Simulation summary

Compound  Space group  Case  Functional  Remark  Result
TiAl<sub>3</sub>Co<sub>4</sub>  No. 229  -  PBEsol+DMFT  -  highest long-lived on-site d-electron moment in the paramagnetic (PM) phase 0.179 μ_B; max. d-shell μ<sub>inst</sub> 1.588 μ_B; quasiparticle mass renormalisation 1.398
Hf2Mn3Ir  R-3m  -1% biaxial strain in the (11-20) plane  PBEsol+DMFT  not the ground state  highest long-lived on-site d-electron moment in the paramagnetic (PM) phase 2.028 μ_B; max. d-shell μ<sub>inst</sub> 2.757 μ_B